First-principles data

formula	case	theory	remark	result
amorphous InGaZnO_x (In/Ga/Zn molar ratio 5/1/3)	Zn atom (bonded to 4 O; 3.96 Å from the defect) at an O vacancy holding one H (charge -1; as H on metal; the missing O was bonded to 2 In, 1 Ga and 1 Zn; nearest metals In at 1.8 Å, In at 1.9 Å, In at 2.7 Å, In at 3.3 Å and Ga at 3.6 Å)	DFT (r2SCAN)	such values missed their lab check; a learned potential made the glass; it may ionize in a larger cell; metals trap two of the electrons, and in HSE06 such forms are almost never as stable as charge +1	quadrupole coupling C_Q of ⁶⁷Zn 13.1 MHz; field-gradient asymmetry η 0.73
F adatom on Mo(110)	1.8 F atoms/nm², most stable site	r2SCAN+rVV10 on rescaled rev-vdW-DF2 geometries	the same calculation in rev-vdW-DF2 missed its lab check on pure metals	adsorption energy (F taken from gaseous HF minus ½ H2, negative if exothermic) -1.54 eV